ωB97M-V//r2SCAN+rVV10 predicts that the reaction O-H* + MoO2Cl2 → O-MoO2Cl* + HCl at a full inhibitor layer of CF3COOH (bound by CF3COOH + OH* → C2O2F3* + H2O; 3.6 per nm²) on amorphous Al2O3 with 7.2 OH per nm² (1.11 nm² cell) (remark: not checked against measurements; an unconfirmed saddle; one patch of a glass that a learned potential made; the slab has a lower form) has an apparent barrier (transition state vs. separated reactants) of 0.76 eV and an activation energy Ea referenced to the adsorbed state of 1.53 eV.
PBE0-D3(BJ)//ωB97X-D3(BJ) predicts that gas-phase Ru(C6H6)2 fragmentation yielding Ru(C6H6) and C6H6 (remark: not checked against measurements) has a bond dissociation energy at 0 K of 1.90 eV.
r2SCAN+rVV10 gives polar orthorhombic HfO2 (space group 29) with cation-site La at 12.5% and compensating O vacancies on 3.12% of the O sublattice ((001) film at -2% biaxial strain, one quasi-random Hf28La4O62 cell, single domain, axis 1 the long one and 3 along the polarization as counted from fluorite) (remark: not checked against measurements; the polar phase is strongly distorted) a stiffness tensor element c44 of 75 GPa, a stiffness tensor element c55 of 65 GPa and a stiffness tensor element c66 of 97 GPa.
ωB97X-D3(BJ) gives gaseous Zr(MeCp)2Me(OMe) (name: methoxo(methyl)bis(methylcyclopentadienyl)zirconium) a minimum center–ligand bond length r(Zr–C) of 2.271 Å, a longest Zr–C distance from the central atom to a ligand of 2.552 Å, a Zr–O distance of 1.945 Å, a smallest C-Zr-MeCp angle of 103 degrees, a largest C-Zr-MeCp angle of 104 degrees and a C–Zr–O angle of 98 °.
r2SCAN+rVV10 predicts that the reaction O(g) → O(surface) on initially clean RuAl(110) after adsorption of 23.9 O atoms per nm² (1.00 nm² cell) (remark: this method missed its lab check; a rebuilt layer, which a real surface needn't reach; r2SCAN+rVV10's magnetism here may be an artefact) has an average reaction energy from zero to this coverage of -6.76 eV.
PBEsol predicts that SiC (P6_3mc, No. 186) (4H polytype, in tension along [2-1-10], other stresses relaxed) (remark: the same calculation in r2SCAN missed its lab check) has an ideal tensile strength (ITS, first local maximum in true stress) of 55.9 GPa.
RPBE gives Ta at the Σ9 (221)[1-10] symmetric tilt grain boundary in fcc Cu (one solute atom per 0.77 nm²) (remark: the same calculation in r2SCAN missed its lab check) a solute binding energy at the most stable site relative to a substitutional site in bulk Cu, negative if bound of -0.18 eV.
LAK on r2SCAN geometries predicts that an In atom (bonded to 5 O; 2.80 Å from the defect) at interstitial H (charge +1; as a hydroxyl; nearest metals In at 2.5 Å, In at 2.6 Å, In at 2.8 Å, In at 2.9 Å and In at 2.9 Å) in a-InGaZnO (In:Ga:Zn = 10:1:1) (remark: such values missed their lab check, which had only other elements; a learned potential made the glass; the structure isn't a minimum in HSE06; includes a lasting rearrangement of the glass) has a ¹¹⁵In nuclear quadrupole coupling constant (C_Q) of 184 MHz.
transition-state theory on HSE06-D3(BJ)//r2SCAN+rVV10 gives HfCl4 adsorbed on a full inhibitor layer of butanethiol (bound by BuSH + OH* → C4H9S* + H2O; 4.1 per nm²), less one molecule per cell, on a-MoO3 with 4.1 OH/nm² (Mo native oxide model) (1.46 nm² cell, gas at 10 Pa) (remark: not checked against measurements; one patch of a glass that a learned potential made; with estimated vibrations) a common logarithm of the fraction of sites occupied by the intact molecule at equilibrium at 250 °C, disregarding reactions of -1.1.
r2SCAN-D4//ωB97X-D3(BJ) predicts that gaseous Mo(CO)(PF3)⁻ (doublet, anion of: carbonyl(trifluorophosphine)molybdenum) has an electronic energy of the quartet relative to the doublet of 0.25 eV.
HSE06 predicts that a substitutional beryllium atom (Be_Si) in Si (charge -2) has a distance between Be and its 4 nearest Si neighbours of 2.20 Å and a radial force constant kr between Be and each of its 4 nearest Si neighbours of 5.9 eV/Å².
r2SCAN+rVV10//rev-vdW-DF2 gives dissociation of adsorbed AlHI2 into AlHI* and I* on Al-terminated Al3Ta(110) (remark: the same calculation in rev-vdW-DF2 missed its lab check) a forward activation barrier from the adsorbed reactant of 0.60 eV and a transition-state energy relative to the gas-phase reactant of -2.13 eV.
scalar-relativistic ωB97M-V predicts that a two-atom system of uncharged Y and Cs in free space (lowest electronic state found, relative to the separate atoms) (remark: not checked against measurements) has a V(r = 0.35 Å) of 8308.7 eV, a V(r = 0.4 Å) of 5696.1 eV, a V(r = 0.45 Å) of 4083.2 eV, a V(r = 0.5 Å) of 3037.7 eV, a V(r = 0.6 Å) of 1762.7 eV and a V(r = 0.7 Å) of 1038.5 eV.
B2GP-PLYP-D3(BJ)//ωB97X-D3(BJ) predicts that gaseous CuCl(C2Me2) (name: (2-butyne)chlorocopper) (remark: not checked against measurements) has an adiabatic electron affinity of 0.42 eV and a vertical photodetachment energy of the anion of 2.24 eV.
HSE06 gives a niobium substitutional on hafnium complexed with a vacancy on the oxygen sublattice (Nb_Hf–V_O) in monoclinic HfO2 (on the O site with 4 Hf neighbours at a mean 2.20 Å, net spin 2 μB at charge -1 and 1 μB at charge -2) (remark: the host also self-traps holes; such energies were too low in their lab check) an Eem for hole capture at q = -2 (vertical, if radiative) of 4.55 eV.
r2SCAN+rVV10 predicts that the reaction Si* + F* + HCOOH(g) → Si(HCOO)* + HF(g) at a top Si atom (originally bonded to 3 N and 1 F) on β-Si3N4(0001) surface terminated with 6.0 F and 6.0 NH per nm² (1.50 nm² cell) (remark: not checked against measurements) has a ligand uptake energy (negative = exothermic) of 0.65 eV.
r2SCAN+rVV10 predicts that one Xe atom in organosilicate glass (SiCOH) with one methyl group to each Si (modelled as Si22C22O33H66) (at one cell's lowest site, centred 1.34 Å from the nearest atom of the undisturbed glass, closest contact Xe to H 3.19 Å, at rest) (remark: the glass is a bond-switching model) has a highest harmonic normal-mode frequency of the gas species with the glass network fixed of 60 cm-1, a rigid-host harmonic frequency ω of guest mode 2 (in descending order of frequency) of 50 cm-1 and a 3rd highest harmonic frequency of the guest (host atoms fixed) of 40 cm-1.
rev-vdW-DF2 gives the RuSi(110) surface in the CsCl structure, terminated by Ru and Si together, with adsorbed Cl atoms (0.97 nm² cell) a work function Φ at 12.3 nm⁻² of 5.96 eV and an adsorbate Bader charge, averaged over the adlayer, at 12.3 adsorbates/nm² of -0.52 e.
r2SCAN + harmonic transition-state theory predicts that near-interface oxygen vacancy in a-SiO2/a-InGaZnO4, structural model 2 (2.3 Å into the amorphous InGaZnO4 from interface 1, total charge +2, reaction: H in the O vacancy + H on a nearby anion → the vacancy + H2) (remark: one path at one site in one model; an end point may not be fully relaxed; may include a change elsewhere in the stack; the reactants have a lower arrangement; only H's modes are counted, with one too many at the saddle; no tunnelling; not checked against measurements) has a deuterium kinetic isotope effect (kH/kD) on the forward rate constant at 125 °C of 1.6 and a deuterium kinetic isotope effect (kH/kD) on the forward rate constant at 400 °C of 1.2.
PBEsol ΔSCF on r2SCAN+rVV10 geometries gives a C atom (bonded to 2 H and 2 C; one of 2 alike) of intact adsorbed Ru(EtCp)2 on clean Mo(110) surface (coverage 0.89 per nm²) (remark: not checked against measurements; partly dissociated, with a bond stretched by over 18%) a core-level C 1s binding-energy shift (relative to C bonded to 2 H and 2 C in gaseous Ru(EtCp)2, after adding the adsorbate-free surface's work function) of -0.27 eV.
r2SCAN-D4//PBE0-D3(BJ) predicts that the gas-phase reaction WOCl4 + NH3 → WOCl3(NH2) + HCl (remark: not checked against measurements) has a ΔH(298 K) of reaction of 29.0 kJ mol⁻¹.
one-shot HSE06 on r2SCAN+rVV10 orbitals and geometries predicts that a free-standing (101) film of 8 cation layers cut from polar orthorhombic (Pca21) Hf0.5Zr0.5O2 (polar axis c, Hf and Zr in alternate planes, with 2 × (F⁻ added on the positive face and O replaced by F on the negative face) per 37 Å² cell) (remark: this method missed its lab check; it may have no barrier to the lower form; only metastable; the k-mesh can miss a band edge) has an ionisation energy from the bulk band edge (polarisation's positive face) of 6.90 eV and an IE from the bulk valence band edge (P⁻ face) of 8.04 eV.
LAK on r2SCAN geometries gives a metal with a share of the trapped electrons at interstitial H (charge -1; with two electrons trapped on metals) in indium zinc oxide (amorphous, 5 In per 1 Zn) (remark: such values missed their lab check, which had only other elements; a learned potential made the glass; most sites may ionize in a larger cell; most sites include a lasting rearrangement of the glass; most sites are probably less stable than at charge +1) an absolute value of C_Q(¹¹⁵In), averaged over 13 In-occupied sites of 260 MHz, a ¹¹⁵In nuclear quadrupole coupling constant C_Q (absolute value, minimum over 13 indium sites) of 122 MHz, an upper end of the range of ¹¹⁵In C_Q magnitudes at 13 indium sites of 422 MHz, a 1σ spread in the magnitude of C_Q(¹¹⁵In) across 13 In sites of 86 MHz, a mean abs(C_Q) of ¹¹⁵In bonded to 3 O (4 sites) of 324 MHz and a mean abs(C_Q) of ¹¹⁵In bonded to 4 O (3 sites) of 212 MHz.
rev-vdW-DF2 gives an ordered monolayer of the phosphonic acid C2H7O3P (R-PO(OH)2 → RPO3H* + ½ H2, R = ethyl) on bare Ru(0001) surface (3.17 molecules per nm², 1 per cell) a mean count of surface attachment bonds of 3 per molecule and a mean O_ads–Ru_surf bond length of 2.25 Å.